Computed values

| crystal | space group | case | method | remark | result |
|---|---|---|---|---|---|
| HF-adsorbed hydroxylated β-Ga2O3(010) (4.4 HF/nm² on a surface with 5.8 terminal and 5.8 bridging OH/nm²) | - | 1.37 nm² surface cell | r²SCAN+rVV10 | - | mean Bader charge before the modification (surface O bonded to 1 H of the added atoms) -1.26 e; mean Bader charge after the modification (surface O bonded to 1 H of the added atoms) -1.23 e |
| an isolated pair of neutral Ar and Pt atoms | - | lowest electronic state found, head-on collision, by centre-of-mass energy | scalar-relativistic ωB97M-V | not checked against measurements; lacks spin-orbit coupling, which matters here | distance of closest approach (at 1 eV) 1.975 Å; distance of closest approach (at 3 eV) 1.802 Å; distance of closest approach (at 10 eV) 1.578 Å; distance of closest approach (at 30 eV) 1.347 Å; distance of closest approach (at 100 eV) 1.077 Å |
| hydroxylated α-Al2O3(0001) with a bridging OH density of 15.3 nm⁻² | - | band of the Al-O stretch of OH bonded to two Al (mixed with the motion of the slab's own bonds; 3 modes per cell) at the reacting site after the step O-H* + HfCl4 → O-HfCl3* + HCl, cell area 1.4 nm² | PBEsol | not checked against measurements; the product may have lower forms; less sure, as it couples to atoms that were held | infrared intensity (per cell, field normal to the surface) 7.6 km/mol |
| Pca2₁ ZrO2 with 6.25% Ti on the cation sites | - | (001) layer under equibiaxial strain of +3%, one Zr30Ti2O64 special quasi-random cell, domain-wall-free switching with interchange of spacer and polar sublayers | LDA | not checked against measurements | energy of the reversed state relative to the start, with the dopants left in place 0.0 meV per formula unit; spontaneous polarization (half the charge switched along c) 42.4 μC/cm² |
| amorphous InGaZnO4 | - | Zn atom (bonded to 3 O; to 4 O without the defect; 2.24 Å from the defect) at an O vacancy (charge 0; the missing O was bonded to 1 In, 1 Ga and 1 Zn; nearest metals In at 1.6 Å, Ga at 1.7 Å, Zn at 2.2 Å, Zn at 3.0 Å and Ga at 3.6 Å) | LAK on r²SCAN geometries | such values missed their lab check; a learned potential made the glass | quadrupole coupling C_Q of ⁶⁷Zn 48.9 MHz |
| gas-phase ion-pair formation e⁻ + ZnMe(nPr) → ZnMe⁻ + nPr⁺ (rearranged) + e⁻ | - | - | r²SCAN-D4//ωB97X-D3(BJ) | not checked against measurements | thermochemical threshold energy at 0 K 9.20 eV |
| zinc blende AlN with Zn on 8.33% of the cation sites and V on 4.17% of the cation sites | - | stress-free, one quasi-random Al42Zn4V2N48 cell | HSE06 on r²SCAN+rVV10 geometries | not checked against measurements | energy relative to the wurtzite phase 85.8 meV per formula unit |
| polar orthorhombic (Pca21) Hf0.5Zr0.5O2 with Sc on 6.25% of the cation sites and compensating vacancies on 1.56% of the O sites | - | epitaxially strained to the (111) plane of the polar phase at -2% biaxial strain, in its own lowest-energy orientation, single Hf15Zr15Sc2O63 SQS | PBEsol | not checked against measurements | shortest edge of the pseudocubic cell 5.005 Å; middle edge of the pseudocubic cell 5.037 Å; longest edge of the pseudocubic cell 5.184 Å |
| dissociation of adsorbed CH3CH2CH2CH2 into adsorbed CH3CH2CH2CH and H on Rh(211) | - | - | rev-vdW-DF2 | not checked against measurements | reaction energy (each species adsorbed separately) -0.19 eV |
| a-InGaZnO (In:Ga:Zn = 2:1:3) | - | O atom (bonded to 1 In, 1 Ga and 2 Zn at 1.90 to 2.23 Å), undefected host, quenched structure no. 2 | HSE06 on r²SCAN geometries | such values missed their lab check; a learned potential made the glass | quadrupole coupling C_Q of ¹⁷O 4.18 MHz |
| gas-phase reaction ScCp2Br → ScCp2 + Br | - | - | ωB97M(2)//PBE0-D3(BJ) | not checked against measurements | bond dissociation enthalpy at 298 K 435.9 kJ/mol |
| low quartz (silicon(IV) oxide) | - | (As_Si + B_Si) complex, charge +1, spin 1/2, about C1 symmetry, nucleus: O with 2 Si at 1.61 to 1.63 Å, 4.72 Å from the atom with the most spin | DD-PBE0 on HSE06 geometries | HSE06, which gave the structure, may spread the hole too far | isotropic ¹⁷O hyperfine coupling a -4.45 MHz; axial ¹⁷O hyperfine coupling b (A∥ = a + 2b) -1.32 MHz; quadrupole coupling eQVzz/h of ¹⁷O -5.74 MHz; net spin on the atom (in its Voronoi cell) 0.006 electrons |
| a-InGaZnO (In:Ga:Zn = 3:1:2) | - | O atom (bonded to 3 In and 1 Zn at 2.01 to 2.28 Å), undefected host, quenched structure no. 4 | HSE06 on r²SCAN geometries | such values missed their lab check; a learned potential made the glass | quadrupole coupling C_Q of ¹⁷O -3.03 MHz |
| clean (100)-oriented TiN surface | - | reaction Ru(EtCp)2 → C14H17Ru* + H* (by C-H scission, on the surface's metal atoms; Ru(EtCp)2 = bis(ethylcyclopentadienyl)ruthenium) at a full inhibitor layer of butanethiol (bound by BuSH → C4H9S* + ½ H2; 5.6 per nm²), 1.78 nm² slab cell, gas phase at 10 Pa | transition-state theory on r²SCAN+rVV10 | not checked against measurements; from a constrained structure, not a true saddle; its electronic state is in doubt; the final products' energy is unknown; the inhibitors move aside, over an unknown barrier; the reference layer relaxed to a lower form; with estimated vibrations | log10 of the net rate per site in s⁻¹, ignoring competing reactions (150 °C) -44.7; log10 of the net rate per site in s⁻¹, ignoring competing reactions (250 °C) -36.3; log10 of the net rate per site in s⁻¹, ignoring competing reactions (350 °C) -30.6 |
| anion dissociation (IrF3⁻ → IrF2 + F⁻, gas phase) | - | - | ωB97M-V//ωB97X-D3(BJ) | not checked against measurements; a ground state's spin is unsure | dissociation energy at 0 K 2.60 eV |
| e + SnF2(NH2) → F + SnF(NH2)+ + 2e (dissociative ionization, gas phase) | - | - | ωB97M-V//ωB97X-D3(BJ) | not checked against measurements | thermochemical threshold energy at 0 K 11.97 eV |
| reaction of adsorbed cyclo[C(CHC)CH(O)CHCCHCH] with adsorbed O to adsorbed cyclo[C(CHC)CH(O)CHCCCH] and OH on Ru(10-11) | - | - | harmonic transition-state theory on rev-vdW-DF2 | this method missed its lab check on barriers | log10 of the forward rate constant in s⁻¹ (200 °C, per site at unit coverages) -6.6; log10 of the forward rate constant in s⁻¹ (300 °C, per site at unit coverages) -3.1; log10 of the forward rate constant in s⁻¹ (400 °C, per site at unit coverages) -0.7; log10 of the backward rate constant in s⁻¹ (300 °C, per site at unit coverages) 1.6 |
| Cu at an Ta site in a-TaC | - | site average | RPBE on r²SCAN geometries | not checked against measurements; a learned potential made the glass; only 1 site gave a value; sites were chosen for an easy hop of the host's atom | barrier to hop into a neighbouring Ta vacancy 1.02 eV |
| Zr5Pd9P7 | Amm2 | r2SCAN structure, axes a < c < b | r2SCAN | - | product ρλ of resistivity and mean free path (constant mean free path, along a) 51.7 ×10⁻¹⁶ Ω m²; product ρλ of resistivity and mean free path (constant mean free path, along b) 78.5 ×10⁻¹⁶ Ω m²; product ρλ of resistivity and mean free path (constant mean free path, along c) 43.3 ×10⁻¹⁶ Ω m²; product ρλ of resistivity and mean free path (constant mean free path, from the conductivity's mean over directions) 54.4 ×10⁻¹⁶ Ω m² |
| SiCl2N(CH3)2(ads) on TiSi2(021) (C49 structure, Si termination, a < c < b) | - | - | rev-vdW-DF2 | this method missed its lab check | formation energy (against CH4(g), NH3(g), SiH4(g), HCl(g) and H2(g)) -1.35 eV |
| Si–Si oxidation by ClO⁻(aq) in silicon modeled as the SiH(SiH3)2-SiH3 cluster | - | one-step oxidation, [etchant] = 1 M, 3 extra explicit H2O | ωB97M-V/C-PCM//B3LYP-D4 | this method missed its lab check; the change with temperature is unreliable | log10 of the Eyring rate per bond in s⁻¹ (80 °C, 1 mol/L of etchant) 3.0 |
| hydrogenated amorphous silicon carbide (SiC:H) with 42% H (modelled as Si40C44H60) | - | one HCl molecule, at one cell's bottleneck, in a ring of 9 Si and 9 C atoms, centred 1.59 Å from the nearest atom of the undisturbed glass, closest contact H to H 1.17 Å, at the transition state | r²SCAN+rVV10 | the glass is a bond-switching model; for the intact gas, which may also react with the glass; a lower path may be missing | harmonic wavenumber of the guest with the glass held still (highest mode) 1870 cm-1; harmonic wavenumber of the guest with the glass held still (2nd highest mode) 930 cm-1; harmonic wavenumber of the guest with the glass held still (3rd highest mode) 700 cm-1; harmonic wavenumber of the guest with the glass held still (4th highest mode) 330 cm-1; harmonic wavenumber of the guest with the glass held still (5th highest mode) 230 cm-1 |
| fcc copper | - | diffusion of the W_Cu-V_Cu complex, path: the lowest for long-range travel | RPBE | a rival form or path lies close; the same calculation in PBEsol missed its lab check | lowest principal value of the saddle's elastic dipole less the ground state's orientation average (positive if it expands the crystal) -5.7 eV; middle principal value of the saddle's elastic dipole less the ground state's orientation average (positive if it expands the crystal) -1.7 eV; highest principal value of the saddle's elastic dipole less the ground state's orientation average (positive if it expands the crystal) 4.5 eV |
| GaN | P63mc | Sb on Ga's site at the inversion domain boundary of the type IDB* on (10-10), charge 0 | PBEsol on r²SCAN geometries | not checked against measurements | segregation energy (on the site nearest the fault plane, negative if bound) -0.492 eV |